DFT results

MgCoAs (Pnma), (010) surface, 5.9 Å film
functional: DFT-PBEsol
vacuum work function: 4.20 eV